At the optPBE-vdW level, a (110) film of Ca5PdAu4 (about 8 Å thick, with Li for the outermost Au) shows a work function of 3.32 eV.
At the r2SCAN level, Pt4Ni4Ga(110) surface (space group I4/mmm) (11.1 Å film) (remark: doubtful) shows a work function of 5.23 eV.
According to MS0, Nb8W2Mo(110) surface (space group C2/m) (8.5 Å film) has a work function of 3.83 eV.
According to HSE12, Mg6In8Ga(0001) surface (space group R-3) (12.2 Å film) has a work function of 3.93 eV.
According to HISS, a (110) surface slab of Ti6C5 (about 9 Å thick) has a work function of 2.59 eV.
According to HSE06, a (001) surface slab of Cu2Al (about 8 Å thick ({0001} on the underlying hexagonal axes), with Sn for the outermost Al) has a work function of 4.24 eV.
According to TM, a (100) film of Ru4Ni3 (about 8 Å thick ({221} on the underlying cubic axes), with Ir for the outermost Ru) has a work function of 4.87 eV.
At the r2SCAN level, a (100) surface slab of TiPt3 (about 8 Å thick, with Ir for the outermost Pt) shows a work function of 4.77 eV.
At the HSE06 level, a (110) surface slab of BaSrIn (about 14 Å thick, with Na for the outermost Ba) shows a work function of 2.74 eV.
At the r2SCAN level, Ru3GaAl2(010) surface (space group Cmmm) (12.6 Å film) shows a work function of 4.81 eV.
According to r2SCAN+SOC, the (110) surface of TaPd2Zn (space group P4/mmm) (8.0 Å film) has a work function of 4.51 eV.
At the r2SCAN+D3(BJ)+SOC level, PtCu3(100) surface (space group I4/mmm) (3.7 Å film) shows a work function of 4.92 eV.
According to r2SCAN, SnGe4C(100) surface (space group I-4m2) (7.6 Å film, hydrogen-capped) has a work function of 4.05 eV.
According to r2SCAN, a (110) film of Hf2Au3Cu (about 7 Å thick) has a work function of 4.44 eV.
According to PBEsol, SrCaAg3(001) surface (space group Cmcm) (9.3 Å film) has a work function of 3.28 eV.
According to PBEsol, a (001) film of ZrMnGe (about 14 Å thick (on the ordered crystal's own axes), with Hf for the outermost Zr) has a work function of 3.60 eV.